Calculated properties

formula, symmetry, theory, result
Cu4I3Cl, P-43m, GFN1-xTB (tight binding), electron band mass 0.22 m₀
RuIrAgTi, P3m1, DFT (LDA), density of states N(E) averaged over approximately E_F ± 0.2 eV 1.293 states/eV per atom; average v_F 2.586 10⁵ m/s